Formula; System; Theory; Remark; F restoring force (t = 7.73 fs) [eV/Å]; F restoring force (t = 16.59 fs) [eV/Å]; F restoring force (t = 25.3 fs) [eV/Å]; F restoring force (t = 37.49 fs) [eV/Å]; F restoring force (t = 51.49 fs) [eV/Å]; F restoring force (t = 64.27 fs) [eV/Å]
monolayer MoS₂ with F substituting for S at 1.4 per nm²; recoil ejection of F from the surface, single trajectory, F bonded to 3 Mo atoms of the slab and 0.27 Å lower than the highest atom, given 5.063 eV of kinetic energy along the outward normal, 1.40 nm² supercell, T = 0 K; r²SCAN molecular dynamics; the fragment may still share charge with the slab where its flight was stopped; 2.44; 2.12; 1.43; 0.87; 0.53; 0.21